First-principles data

According to DFT-r2SCAN, Pt$_4$Sr$_2$Ge$_3$P (P$\bar{4}$m2) has a first-neighbor distance r(Pt–Ge) of 2.49 Å, a first-neighbor distance r(Pt–P) of 2.49 Å and a first-neighbor distance r(Sr–Ge) of 3.25 Å.

According to DFT-HSE06, Ti$_2$MgO$_4$ (Imma) has a theoretical minimum direct band gap of 2.26 eV.

According to DFT-r2SCAN, GaRhMnCr (F$\bar{4}$3m) has a 3d orbital population per Cr atom (occupied states) of 5.0, a Cr 3d-band center vs. E$_F$ (occupied states) of -2.43 eV, a 3d orbital population per Mn atom (occupied states) of 5.5, a Mn 3d-band center vs. E$_F$ (occupied states) of -3.06 eV, a 4d orbital population per Rh atom (occupied states) of 8.4 and a Rh 4d-band center vs. E$_F$ (occupied states) of -2.99 eV.

According to DFT-r2SCAN, TaW2Cr (F-43m) has a first-neighbor distance r(Ta–Cr) of 2.71 Å, a first-neighbor distance r(Ta–W) of 2.71 Å and a closest W–W contact distance of 2.71 Å.

At the DFT-r2SCAN level, Pd$_8$Fe$_2$Mg (C2/m) shows a theoretical energy band gap of 0.00 eV.

At the DFT-r2SCAN level, Sn$_6$Ru$_4$Ca (I$\bar{4}$2m) shows a G of 55.9 GPa, a tensile modulus of 145 GPa, a Poisson ratio (ν) of 0.30, a ρ of 8.23 g/cc, a bulk modulus −V(∂P/∂V) of 121 GPa and a universal anisotropy factor A$_U$ of 0.11.

According to DFT-r2SCAN, Al$_3$MoZr$_4$ (P4/mmm) has a reflectance at a wavelength of 450 nm of 55 %, a reflectance at a wavelength of 550 nm of 58 %, a reflectance at a wavelength of 633 nm of 55 % and a reflectance at a wavelength of 650 nm of 55 %.

According to r2SCAN+rVV10, ordered Na$_{0.75}$Li$_{0.25}$Br (Cmmm) has a 4p orbital population per Br atom (occupied states) of 5.7 and a centre of gravity of the occupied Br 4p states with respect to the top of the valence band of -0.99 eV.

According to DFT-r2SCAN, ZnAu$_4$Y$_5$ (P4/mmm) has an imaginary dielectric function ε$_2$ (interband only) at 3 eV of 7.4 and an imaginary dielectric function ε$_2$ (interband only) at 5 eV of 6.4.

According to DFT-r2SCAN, ordered HfGe$_{0.5}$Si$_{0.5}$ (P2$_1$/m) has a real part of the relative permittivity at 633 nm of 1.3 and an optical dielectric constant (imaginary part, 633 nm) of 20.

According to DFT-r2SCAN, ErFe4Al9Si6 (P42/nmc) has an imaginary dielectric function ε$_2$ (interband only) at 3 eV of 26 and an imaginary dielectric function ε$_2$ (interband only) at 5 eV of 16.

According to DFT-r2SCAN, ZnPd$_3$Ni (C2/m) has a Zn quadrupolar coupling constant C$_Q$ (absolute value) of 6.03 MHz and a Zn NQR frequency ν$_{NQR}$ (highest line) of 1.74 MHz.